Simulation summary

PdMgNa2H6 in P4/mmm by r²SCAN → avg. Bader vol. (Na) 9.0 Å^3, avg. Bader vol. (Mg) 5.8 Å^3, avg. Bader vol. (Pd) 19.6 Å^3, avg. Bader vol. (H) 9.8 Å^3